[LDA] GaSc3O6 (R3): electron band mass = 1.76 mₑ
[LDA] Ga4Te2SeS (P3m1) (remark: doubtful: the gap is so narrow that the bands may be inverted): electron band mass = 0.12 mₑ
[GGA-PBEsol] MgZnO2 (Cm), -1% (100) biaxial strain: electron band mass = 0.27 mₑ
[GGA-PBE] Lu3CuS3Te2 (P-62m): electron band mass = 0.54 mₑ
[LDA] InGaSe2 (P6_3mc) (remark: doubtful: the gap is so narrow that the bands may be inverted): electron band mass = 0.06 mₑ
[r2SCAN+D3(BJ)] 8H-SiC (P6_3mc), uniaxial strain ∥ [0001]: -3%: electron band mass = 0.38 mₑ [measured: unstrained SiC (α, P63mc): electron mass = 0.6 m_e (averaged effective mass)]
[r²SCAN] LiScBi2O7 (C2): electron band mass = 0.51 mₑ
[GGA-PBE] Sc3AlN4 (Pm), +1% uniaxial strain along [100]: electron band mass = 0.65 mₑ